Simulation summary

* SiF2* → SiF* + F* on Mo(110) precovered with 10.7 O/nm², 1.12 nm² cell: r²SCAN+rVV10//rev-vdW-DF2 (remark: the same calculation in rev-vdW-DF2 missed its lab check on clean surfaces' barriers; the layer rearranges into a higher form than its reference, and a lower one may exist; the layer has a lower arrangement that the search missed) transition-state energy relative to the adsorbed reactant 0.81 eV
* MoO(NH2)(OH)* → MoO(H2O)(NH)* on the Mo/N-terminated β-Mo2N(001) surface: optB88-vdW//rev-vdW-DF2 (remark: the same calculation in rev-vdW-DF2 missed its lab check) transition-state energy relative to the adsorbed reactant 1.36 eV
* CH3N(CH2)CH2CHN(C)CH3* → CH3N(C)CHCH2N(CH2)CH2* + H* on Al/Co-terminated CoAl(110): RPBE//rev-vdW-DF2 transition-state energy relative to the adsorbed reactant 0.87 eV
* the reaction Al(acac)* → Al* + acac* on Ru(0001), acac: acetylacetonate: RPBE//rev-vdW-DF2 (remark: DFT didn't follow the whole path) transition-state energy relative to the adsorbed reactant 1.24 eV